| formula | space group | case | theory | remark | result |
|---|---|---|---|---|---|
| Ti | P63/mmc | dissolved Rh | RPBE on r2SCAN geometries | the same calculation in r2SCAN missed its lab check | equilibrium activation energy for diffusion by the interstitial mechanism, relative to its most stable site 1.77 eV |
| cubic RuSi | Pm-3m | dissolved Mn, chemical-potential range limited by precipitation of the pure elements or by vacancies forming spontaneously, without other compounds as competing phases | PBEsol on r2SCAN geometries | not checked against measurements | Ru-rich equilibrium activation enthalpy of interstitial diffusion, with its most stable site as the zero of energy 6.42 eV; Si-rich equilibrium activation enthalpy of interstitial diffusion, with its most stable site as the zero of energy 7.35 eV |